Calculated properties

* NaFeNbS3 in P21/m: HSE calculated direct gap E_g^dir 0.98 eV
* Sr3Np2PuN6 in C2/m: r²SCAN μ_0M 0.59 T, spin polarization P at the Fermi energy 100 %
* Sc4Sb2AsS in P2/m: r²SCAN arsenic 4s occupation number per atom 1.6, arsenic 4s band centre (filled states only, Fermi level at zero) -11.52 eV, arsenic 4p occupation number per atom 4.1, arsenic 4p band centre (filled states only, Fermi level at zero) -3.34 eV, sulfur 3p occupation number per atom 4.8, sulfur 3p band centre (filled states only, Fermi level at zero) -5.17 eV
* La4YMg2 in R-3m: r²SCAN N(E_F) 1.11 per eV per atom